DFT results

formula; space group; case; theory; remark; result
GaAl2P3; C2221; (110) surface, 5.2 Å film; MACE-MPA-0+D3(BJ) (machine-learned potential); -; surface energy 1.2 J m-2
trigonal Ga2BP3; No. 156; neutral P vacancy (next to 3 B and 1 Ga), 24-atom supercell; r²SCAN; -; "total spin magnetic moment of the cell 1 Bohr magnetons; largest on-site spin moment 0.222 Bohr magnetons"
tetragonal Cu2Co2MoTi3; No. 99; neutral Cu vacancy (next to 4 Co and 5 Ti), 32-atom supercell; r²SCAN; -; electronic density of states near the Fermi level (within about 0.4 eV) 0.734 states/eV per atom
orthorhombic Ti3NSe; No. 63; Br incorporated on the Se sublattice, 1 of 6 replaced; MS-PBEl; -; electronic density of states near the Fermi level (within about 0.4 eV) 0.600 states/eV per atom
KCuH2; C2/m; neutral K vacancy, 32-atom cell, from the pure elements; rMS-RPBEl; doubtful: it includes the strain energy of another functional's geometry; ΔEf 1.4 eV
CaIrO3; P6322; -; HSE; -; electronic density of states near the Fermi level (within about 0.4 eV) 0.352 states/eV per atom
HfCdF6; -; thin film exposing the (001) face, thickness: approx. 8 Å; optPBE-vdW; -; VBM depth below vacuum 10.1 eV
Ba8Au2P; C2/m; (001) surface, 14.8 Å film; HSE; doubtful: it includes the strain energy of another functional's geometry; surface energy 0.3 J m-2
cubic Cu3MoSe4; No. 215; -; BEEF-vdW; -; electronic density of states near the Fermi level (within about 0.4 eV) 0.760 states/eV per atom
Y2Sc3InN6; P2/m; As substituting for N (next to 4 Sc and 2 Y), 1 in 12; DFT-LDA; doubtful: it includes the strain energy of another functional's geometry; substitution energy E_sub 4.0 eV
rhombohedral CaCsI3 (10-10) surface; No. 167; thickness t = 7.5 Å; HSE; -; calculated bandgap 4.5 eV
TaSeTe; P3m1; sheet, 2 layers; HSE06+D3(BJ); doubtful; work function Φ 4.8 eV